Simulation summary

* CaHfO<sub>3</sub> (calcium hafnate) in R-3, rhombohedral, partner: Pt(111): r2SCAN with HSE06's edges Schottky barrier for electron injection from platinum (111) calculated using r2SCAN with HSE06 band-edge positions 5.19 eV, p-type Schottky barrier height with Pt(111) (r2SCAN with HSE06 band edges) 1.48 eV